Computed values

At the HSE06 + SOC level, Ga for Si in plane 3 (site 1, with 3 Ge and 1 Si as neighbours) at a contact of amorphous Ti0.50(Si,Ge)0.50 on Si0.5Ge0.5, sample 4 shows a segregation energy E_seg from the bulk of -0.85 eV and a Φ_Bn shift of 0.318 eV.
At the HSE06 + SOC level, a-Ti0.50Si0.50/Si interface model 10 with B_Si in plane 2 (site 2, 4 Si in the first shell) shows a segregation energy E_seg from the bulk of -0.71 eV and a Φ_Bn shift of 0.409 eV.
At the HSE06 + SOC level, P for Si in the film (site 1, with 3 Ti and 2 Si as neighbours) at a contact of amorphous Ti0.50Si0.50 on Si, sample 7 shows a segregation energy E_seg from the bulk of -1.01 eV and a Φ_Bn shift of -0.05 eV.
According to r2SCAN (VASP, unrelaxed), a-Ti0.50(Si,Ge)0.50/Si0.5Ge0.5 (wide contact sample 6, dopant: As on Ge, plane 4, site 6, NN: 2 Ge, 2 Si) has a segregation energy E_seg from the bulk of -0.6 eV and a Φ_Bn shift of -0.460 eV.
According to HSE06 + SOC, Se for Ge in plane 5 (site 3, with 1 Ge and 3 Si as neighbours) at a contact of amorphous Ti0.33(Si,Ge)0.67 on Si0.5Ge0.5, sample 4 has a segregation energy E_seg from the bulk of -0.34 eV and a Φ_Bn shift of -0.553 eV.
According to HSE06 + SOC, Al for Si in plane 1 (site 2, with 1 Ti, 2 Ge and 2 Si as neighbours) at a contact of amorphous Ti0.33(Si,Ge)0.67 on Si0.5Ge0.5, sample 2 has a segregation energy E_seg from the bulk of -0.54 eV and a Φ_Bn shift of 0.110 eV.
At the r2SCAN (VASP, unrelaxed, k points: 4) level, the Ga-on-Si substitution with 6 Ti and 3 Si neighbours in the film of the a-Ti0.50Si0.50-on-Si contact (site 5, sample 2) shows a segregation energy E_seg from the bulk of -0.33 eV and a Φ_Bn shift of 0.014 eV.
At the r2SCAN (our DFT code, on VASP's structure) level, substitutional P on Si site 3 (2 Ti, 1 Ge and 2 Si neighbors) in plane 1 of the amorphous Ti0.62(Si,Ge)0.38/Si0.5Ge0.5 interface (sample 1) shows a segregation energy E_seg from the bulk of -1.23 eV and a Φ_Bn shift of -0.190 eV.
According to HSE06 + SOC, a substitutional arsenic impurity at the amorphous-Ti0.50Si0.50-on-Si contact (sample 11, atomic plane 1, Si site 3, first shell of 6 Ti and 2 Si) has a segregation energy E_seg from the bulk of -0.99 eV and a Φ_Bn shift of -0.016 eV.
At the HSE06 + SOC level, Sb substituting for Si in the film (site 1, 2 Ti and 2 Si neighbors) of the amorphous Ti0.50Si0.50/Si contact (wide sample 9) shows a segregation energy E_seg from the bulk of -1.23 eV and a Φ_Bn shift of -0.053 eV.